We ran DFT-r2SCAN on tetragonal BaSr2CaSb2O (space group I4mm, #107) and found that its calculated VBM–CBM gap is 1.3 eV.